{"compound": "monoclinic C16H24Cl4CuN2", "space_group": "C2", "method": "r2SCAN+D3(BJ)", "largest local spin magnetic moment μ_spin [μ_B]": 0.564}
{"compound": "monoclinic TiTa2Nb4 intermetallic", "space_group": "C2/m", "method": "DFT-r2SCAN", "a [Å]": 10.19, "cell length b [Å]": 3.312, "unit cell dimension c [Å]": 7.519, "density ρ [g/cm3]": 10.37, "mean nearest-neighbour distance [Å]": 2.788, "conventional unit cell angle β [°]": 99.46}